low-density a-InGaZnO4 (ρ = 5.24 g/cm³), Zn atom (neighbours O at 1.91, 1.96, 2.00 and 2.29 Å; nearest metal Zn at 2.97 Å; 1.93 Å from the defect) at an O vacancy (charge +2; the missing O was bonded to 1 Ga and 2 Zn; nearest metals Zn at 1.9 Å, Zn at 2.0 Å, Ga at 2.2 Å, Zn at 3.3 Å and Ga at 3.5 Å) / r2SCAN (remark: not checked against measurements; a learned potential made the glass; without the cell's charged background, about 0.2 eV higher per unit of positive charge; with the core hole its sign may differ) / initial-state chemical shift of the Zn 1s binding energy from its mean in the defect-free film: 0.45 eV / Zn 1s binding energy shift without final-state effects, relative to the same atom in the absence of the defect: 0.89 eV